First-principles data

| formula | symmetry | system | method | remark | result |
|---|---|---|---|---|---|
| KBrF4 | I4/mcm | - | GW (G₀W₀@r2SCAN) | - | computed largest energy gap near the Fermi level 7.813 eV; computed energy separation between the highest filled and lowest empty states 7.813 eV |
| ZrNb$_{3}$Al$_{2}$C$_{2}$ | P3m1 | (11$\bar{2}$0) face, 6.3 Å film | DFT-HSE06 | - | N(E) within ~0.2 eV of E$_{F}$ 0.440 states/eV per atom |
| NiCu$_{7}$Zn$_{4}$ | P$\bar{1}$ | Au-on-Cu substitution (next to 7 Cu, 2 Ni and 3 Zn), 1 in 14 | r2SCAN+rVV10 | doubtful: it includes the strain energy of another functional's geometry | substitution energy -0.01 eV |
| TiCo | Cmcm | (001) face, 7.9 Å film | HSE12 | - | E$_{vac}$ − E$_{F}$ 4.50 eV |
| MgAg$_{2}$AsS$_{4}$ | I$\bar{4}$ | Cd-on-Ag substitution (site 2 of 2), 1 in 8 | DFT-HSE06 | - | substitution energy -1.44 eV |
| wolframite-type nickel molybdate | P2/c | (001) face, 4.9 Å film | DFT-PBEsol | not the ground state | average distance from each atom to its closest neighbor 1.796 Å; slab thickness d between the centres of the outermost atoms 4.355 Å; shortest nearest-neighbor distance 1.767 Å |
| MnAg$_{3}$Se$_{4}$ | I$\bar{4}$2m | - | DFT-PBEsol | - | magnetic moment 0.26 μB/atom |
| Pt$_{2}$Ag$_{3}$ | I4/mmm | (001) face, 10.3 Å film | HISS | - | N(E) within ~0.2 eV of E$_{F}$ 0.287 states/eV per atom |
| Ta3B4 | Immm | Pb substituting for Ta (7-fold site), 1 in 15 | WC | - | N(E) within ~0.4 eV of E$_{F}$ 0.283 states/eV per atom |
| VHf2NbC4 | P-1 | B substituting for C (next to 3 Hf, 1 Nb and 2 V), 1 in 16 | HSE12 | - | N(E) within ~0.4 eV of E$_{F}$ 0.275 states/eV per atom |
| Ba$_{3}$LaSn$_{2}$O$_{9}$ | P$\bar{3}$m1 | Al-on-Sn substitution, 1 in 4 | r2SCAN+SOC | - | substitution energy -1.10 eV |
| Ta$_{4}$W$_{3}$Mo$_{4}$ | C2/m | - | DFT-r2SCAN | - | shortest nearest-neighbor distance 2.733 Å |